Calculated properties

HSE06 hybrid DFT predicts that Al4BaO7 in Pnma has a calculated band gap of 5.54 eV.